Calculated properties

PdNF (P-1, #2)
functional: r2SCAN+rVV10
bulk modulus K: 50 GPa